At the DFT (LDA) level, wurtzite-type ZnO with magnesium substituted on 75% of the cation sites (cell and ions relaxed to zero stress, single Mg36Zn12O48 SQS cell) (remark: not checked against measurements) shows a clamped static relative permittivity perpendicular to the c axis of 6.11 and a static dielectric constant parallel to c at constant strain, ε∥^S of 7.42.
According to DFT (LDA), wurtzite AlN with 16.7% Ca and 16.7% Hf on the cation sublattice ((0001) film, 0% epitaxial strain, one Al32Ca8Hf8N48 SQS supercell) (remark: not checked against measurements) has a clamped static relative permittivity perpendicular to the c axis of 10.08 and a static dielectric constant parallel to c at constant strain, ε∥^S of 12.88.
At the DFT-PBEsol level, wurtzite-type AlN with scandium substituted on 33.3% of the cation sites ((0001) film, +1% epitaxial strain, one Al32Sc16N48 SQS supercell) (remark: not checked against measurements) shows a clamped static relative permittivity perpendicular to the c axis of 10.10 and a static dielectric constant parallel to c at constant strain, ε∥^S of 15.02.
At the DFT-PBEsol level, wurtzite GaN with 25% Mg and 25% Ge on the cation sublattice (cell and ions relaxed to zero stress, single Ga24Mg12Ge12N48 SQS cell) (remark: not checked against measurements) shows a clamped static relative permittivity perpendicular to the c axis of 10.29 and a static dielectric constant parallel to c at constant strain, ε∥^S of 11.31.
At the hybrid DFT (HSE06) level, wurtzite-type Al0.67Sc0.33N doped with titanium on 2.08% of the cation sites and carbon on 2.08% of the anion sites (cell and ions relaxed to zero stress, single Al31Sc16TiCN47 SQS cell) shows a clamped static relative permittivity perpendicular to the c axis of 9.46 and a static dielectric constant parallel to c at constant strain, ε∥^S of 13.31.
According to hybrid DFT (HSE06), wurtzite GaN with 8.33% Mg and 8.33% Ti on the cation sublattice (cell and ions relaxed to zero stress, single Ga40Mg4Ti4N48 SQS cell) (remark: not checked against measurements) has a clamped static relative permittivity perpendicular to the c axis of 9.92 and a static dielectric constant parallel to c at constant strain, ε∥^S of 11.61.
At the DFT-PBEsol level, wurtzite-type GaN with lutetium substituted on 16.7% of the cation sites ((0001) film, -1% epitaxial strain, one Ga40Lu8N48 SQS supercell) (remark: not checked against measurements) shows a clamped static relative permittivity perpendicular to the c axis of 10.41 and a static dielectric constant parallel to c at constant strain, ε∥^S of 12.00.
According to r2SCAN+rVV10, wurtzite Al0.75Sc0.25N with 8.33% Mg and 8.33% Zr on the cation sublattice (cell and ions relaxed to zero stress, single Al28Sc12Zr4Mg4N48 SQS cell) has a clamped static relative permittivity perpendicular to the c axis of 9.72 and a static dielectric constant parallel to c at constant strain, ε∥^S of 14.07.
At the r2SCAN+rVV10 level, wurtzite GaN with 16.7% Mg and 16.7% Hf on the cation sublattice ((0001) film, +2% epitaxial strain, one Ga32Mg8Hf8N48 SQS supercell) (remark: not checked against measurements) shows a clamped static relative permittivity perpendicular to the c axis of 10.67 and a static dielectric constant parallel to c at constant strain, ε∥^S of 13.69.
At the r2SCAN+rVV10 level, wurtzite AlN with Ga on 12.5% of the cation sites and Lu on 12.5% of the cation sites (stress-free, one quasi-random Al36Ga6Lu6N48 cell) shows a clamped static relative permittivity perpendicular to the c axis of 8.64 and a static dielectric constant parallel to c at constant strain, ε∥^S of 10.30.
At the DFT (r2SCAN) level, Al0.67Sc0.33N (wurtzite, compensated vacancies, cation sites 2.08% vacant, N sites 2.08% vacant) (cell and ions relaxed to zero stress, single Al31Sc16N47 SQS cell) shows a clamped static relative permittivity perpendicular to the c axis of 9.61 and a static dielectric constant parallel to c at constant strain, ε∥^S of 13.95.
At the DFT-PBEsol level, w-AlN with 6.25% Zr and 2.08% compensating vacancies on the cation sublattice ((0001) film, +3% epitaxial strain, one Al44Zr3N48 SQS supercell) (remark: not checked against measurements) shows a clamped static relative permittivity perpendicular to the c axis of 9.43 and a static dielectric constant parallel to c at constant strain, ε∥^S of 13.65.
At the hybrid DFT (HSE06) level, wurtzite-type Al0.67Sc0.33N with gadolinium substituted on 8.33% of the cation sites (cell and ions relaxed to zero stress, single Al28Sc16Gd4N48 SQS cell) shows a clamped static relative permittivity perpendicular to the c axis of 9.98 and a static dielectric constant parallel to c at constant strain, ε∥^S of 13.73.
According to DFT-PBEsol, wurtzite-type Al0.67Sc0.33N with yttrium substituted on 8.33% of the cation sites ((0001) film, +3% epitaxial strain, one Al28Sc16Y4N48 SQS supercell) (remark: not checked against measurements) has a clamped static relative permittivity perpendicular to the c axis of 11.12 and a static dielectric constant parallel to c at constant strain, ε∥^S of 20.51.
At the DFT (LDA) level, wurtzite-type GaN with scandium substituted on 50% of the cation sites ((0001) film, +1% epitaxial strain, one Ga24Sc24N48 SQS supercell) (remark: not checked against measurements) shows a clamped static relative permittivity perpendicular to the c axis of 11.73 and a static dielectric constant parallel to c at constant strain, ε∥^S of 18.52.
According to DFT (r2SCAN), wurtzite ZnO with Ca on 16.7% of the cation sites (stress-free, one quasi-random Zn40Ca8O48 cell) (remark: not checked against measurements) has a clamped static relative permittivity perpendicular to the c axis of 8.48 and a static dielectric constant parallel to c at constant strain, ε∥^S of 9.96.